Simulation summary

| Crystal | Space group | System | Method | Result |
|---|---|---|---|---|
| NaCl-type magnesium selenide | - | - | Boltzmann equation in r2SCAN+rVV10 | coherence fraction κC/(κP + κC) at 300 K from r2SCAN BTE calculations 0.96 %; r2SCAN Boltzmann-transport lattice thermal conductivity anisotropy (highest/lowest direction) at 300 K 1.00; minimum principal component of κph(300 K) from the BTE at the r²SCAN level 12.14 W/m-K; mean phonon Γ/ω at 300 K (r2SCAN BTE) 2.86 %; orientation-averaged phonon thermal conductivity at 300 K from r²SCAN Boltzmann transport calculations 12.14 W/m-K; direction-averaged lattice thermal conductivity κL for 20 nm grains at 300 K from dispersion-corrected r2SCAN 3.77 W/m-K |
| pseudowollastonite-type strontium metagermanate | - | - | G₀W₀@r2SCAN | calculated G0W0 direct quasiparticle gap 6.49 eV |
| CrFe14Si | Cmmm, orthorhombic | - | DFT (r2SCAN) | maximum atomic magnetic moment μ_max 2.81 Bohr magnetons; volume magnetization μ0M 2.05 T; magnitude of the spin polarisation of the Fermi-level density of states 38 % |
| LiSrIn4 (103) surface | Immm, orthorhombic | - | DFT (r2SCAN) | surface energy γ 0.67 J/m² |
| SrMn4O8 | C2/m | - | Boltzmann equation in r2SCAN | coherence fraction κC/(κP + κC) at 300 K from r2SCAN BTE calculations 4.05 %; mean phonon Γ/ω at 300 K (r2SCAN BTE) 1.37 % |
| rock-salt YTe | Fm-3m | - | r2SCAN+rVV10 | rigidity modulus 27 GPa; Young's modulus 71 GPa |
| CaSn4Te5 (0001) surface | R-3m, rhombohedral | - | r2SCAN+rVV10 | surface energy γ 0.41 J/m² |
| V12O29 | Pm, monoclinic | - | r2SCAN+U | density 3.38 g/cm3; E_compound − E_competing phases 24 meV/atom; N(EF) 0.08 per eV per atom |
| LuAuO2 | R-3m | bands: r2scan, direction: fastest, kelvin: 300, field: 300, length: 50 | Monte Carlo on r2SCAN's valleys | peak electron drift velocity 1.09 10⁷ cm/s; electric field to reach 90% of the maximum electron drift velocity 210 kV/cm; electric field at peak electron drift velocity 320 kV/cm; electron drift velocity reduction from E_peak to 2E_peak 21 %; v_drift (electrons, F = 300 kV/cm) 1.09 10⁷ cm/s; average carrier energy for electrons under a 300 kV/cm applied field 0.118 eV |
| LiNiSnO4 | Imma, orthorhombic | - | r2SCAN+U | density 5.36 g/cm3; E_compound − E_competing phases 40 meV/atom |
| TaRuSb | F-43m, cubic | - | hybrid DFT (HSE06) | calculated lowest direct bandgap 2.60 eV; density 11.66 g/cm3; E_compound − E_competing phases -142 meV/atom |
| Mg2PN3 | Cmc2_1, orthorhombic | - | DFT (r2SCAN) | fixed-lattice temperature coefficient of the bandgap dE_g/dT around 300 K using r2SCAN phonons -0.520 meV/K |